First-principles data

tetragonal ZnGaAlTe₄ [I-4, No. 82] was studied in r2SCAN, where its mass per unit volume equals 5.15 g/cm^3, its decomposition energy (negative if stable) equals 1 meV/atom and its E_coh per atom equals 2.95 eV per atom.
rhombohedral Ba₉Sc₂Si₆O₂₄ [R-3, No. 148] was studied in r2SCAN, where its mass per unit volume equals 5.03 g/cm^3, its decomposition energy (negative if stable) equals -4 meV/atom and its E_coh per atom equals 6.32 eV per atom.
Within r2SCAN, BaBOF3 [P21/c] is found to have a mass per unit volume of 4.72 g/cm^3, a decomposition energy (negative if stable) of -24 meV/atom and an E_coh per atom of 5.85 eV per atom.
Within r2SCAN, tetragonal Hf₃Pt₄Sb₄ [I-42m, No. 121] is found to have a mass per unit volume of 11.87 g/cm^3, a decomposition energy (negative if stable) of -125 meV/atom and an E_coh per atom of 5.69 eV per atom.